Simulation summary

r²SCAN run on WN in Pm-3m, Br trapped at a vacancy of W, Br next to 3 W and 7 N, host N displaced off the lattice sites finished: closest Br-W contact = 2.38 Å, closest Br-N contact = 2.69 Å, Br–vacancy distance (vacancy on the nearest ideal N site) = 0.41 Å, distance from Br to the nearest W vacancy = 1.6 Å